## perovskite SrZrO3 with 1 Na for Sr and 1 F for O in 8 formula units, lowest arrangement found, stress-free, space group Pm
r2SCAN+rVV10 results
remark: not checked against measurements
average bond length dav of Sr: 2.660 angstrom
shortest Sr bond length: 2.483 angstrom
effective CN of Sr atoms: 7.8
maximum strontium offset with respect to its site in the ideal structure: 0.26 angstrom
average bond length dav of Na: 2.592 angstrom
shortest Na bond length: 2.411 angstrom